Simulation summary

crystal  space group  system  method  mean surface energy γ [J/m^2]  tensile surface stress averaged over both faces and all in-plane directions [N/m]
Ba2LaCu2CoO7  Pmmm  (100) slab, Ba2LaO2-terminated, with Cu2CoO5 beneath and, on the other side, Cu2CoO5-terminated, with Ba2LaO2 beneath  r2SCAN meta-GGA  1.30  1.6
ordered ZnSe0.8S0.2  R3m  (01-120) slab, Zn5Se4S-terminated, with Zn5Se4S beneath  r2SCAN meta-GGA  0.43  0.3
Hf6PtAl2  P-62m  (11-20) slab, terminated by 2 Hf, with Hf beneath and, on the other side, Hf-terminated, with PtAl2 beneath  r2SCAN meta-GGA  2.12  2.2
GdAl2Si2  P-3m1  (10-10) slab, AlSi-terminated, with AlSi beneath and, on the other side, Gd-terminated, with AlSi beneath  r2SCAN meta-GGA  1.16  0.5